Formula & Symmetry & Case & Functional & Remark & Result \\
\hline
F6GaLiSn & P312 & - & PET-MAD-S 1.6 (machine-learned potential) & - & volume 13 A^3/atom \\
Ac2O2Se & P-3m1 & - & MACE-MPA-0+D3(BJ) (machine-learned potential) & - & volume 22 A^3/atom \\
AsIr2SbSe2 & P2_1 & -2.25% strain along [001], no Poisson relaxation & LDA & - & theoretical energy gap 0.9 eV \\
AlNi3Pt4 & I4/mmm & - & LDA & doubtful: it includes the strain energy of another functional's geometry & ΔE_mix vs. P4/mmm NiPt and P4/mmm AlPt -83.64 meV per atom \\
WC-type zirconium monotelluride & - & -0.75% strain applied along the [11-20] axis & r2SCAN & - & lowest zone-center optical phonon frequency (negative if imaginary) 198.0 cm-1 \\
PtRu & P4/mmm & - & PBEsol & - & volume 14 A^3/atom \\
Ca2CuSnN & P4/mmm & - & PBEsol & - & volume 19 A^3/atom \\
BeHg3S4 & I-42m & - & TASK & - & conduction-band effective mass 0.16 m0 \\
Pd3W & I4/mmm & +2% strain applied along the [110] axis & r2SCAN & without LO-TO splitting & highest optical phonon frequency at Γ 230 cm-1 \\
Ag2CdSnTe4 & I-42m & - & r2SCAN & - & mass per unit volume 5.850 g/cc; average nearest-neighbor distance ⟨dNN⟩ 2.792 Å; a 6.458 Å; mean distance between the cadmium site and the 4 closest atoms 2.865 Å \\
As2CaSrZn & Cmc2_1 & +0.8% (100) biaxial strain & r2SCAN & without LO-TO splitting & highest optical phonon frequency at Γ 253 cm-1 \\
I3MgTl & P2_1/m & - & rVV10 & - & compression modulus 19 GPa \\